Within DFT (PBEsol), Ag$_{6}$SeO$_{6}$ (R$\bar{3}$) is found to have a density of states within about 0.4 eV of the Fermi level of 0.226 states/eV per atom.
VRu$_{2}$O$_{6}$ (Cmmm) was studied in DFT (r2SCAN), where its density of states within about 0.4 eV of the Fermi level equals 0.498 states/eV per atom and its energy relative to the P42/mnm order equals -3.495 meV/atom.
BiIn$_{3}$Au$_{2}$Cu$_{10}$ (Pmmm) (cell parameters taken from Pd$_{10}$Au$_{2}$In$_{3}$Bi) was studied in DFT (r2SCAN), where its density of states within about 0.4 eV of the Fermi level equals 0.315 states/eV per atom.
Within DFT (PBEsol), IrRu$_{3}$ (P3m1) ((0001) in-plane biaxial strain of -1.2%) is found to have a density of states within about 0.4 eV of the Fermi level of 0.797 states/eV per atom, an energy relative to the unstrained cell of 10.15 meV/atom and a mean in-plane stress, positive in tension of -9.925 GPa.